crystal & space group & system & measured & method & electron effective mass m* [m_e] \\
\hline
cadmium telluride (CdTe) & P4$_2$/mnm & under +2.25% shear between [001] and [110] & unstrained CdTe (F-43m): electron mass = 0.098 m_e & GLLB-SC & 0.10 \\